Calculated properties

beta-Ga2O3 (C2/m), C on O's site next to Zn on Ga's site, charge 0, spin 1/2, on the Ga site with 4 O at a mean 1.84 Å and the O site with 3 Ga at a mean 1.87 Å, about C1 symmetry, nucleus: Zn with 3 O at 1.88 to 1.95 Å and 1 C at 2.15 Å, part of the defect, 2.15 Å from the atom with the most spin by PBEsol on HSE06 geometries (remark: the isotropic part lacks core polarization) => ⁶⁷Zn isotropic hyperfine interaction A_iso 74.5 MHz, ⁶⁷Zn anisotropic hyperfine constant b (A∥ = a + 2b) 12.4 MHz
wurtzite ZnO (No. 186), point defect Ni_Zn, charge 0, spin 1, about Cs symmetry, nucleus: Zn with 4 O at 1.97 to 1.98 Å, 3.28 Å from the atom with the most spin, mean of 2 alike by HSE06 (remark: rough, as it's sensitive to the k-mesh; the isotropic part lacks core polarization) => ⁶⁷Zn isotropic hyperfine interaction A_iso -0.95 MHz, ⁶⁷Zn anisotropic hyperfine constant b (A∥ = a + 2b) 0.13 MHz